DFT results

compound  space group  method  DOS within ~0.2 eV of EF [states/eV per atom]
Cr3C2  Cmcm  DFT-LDA  0.723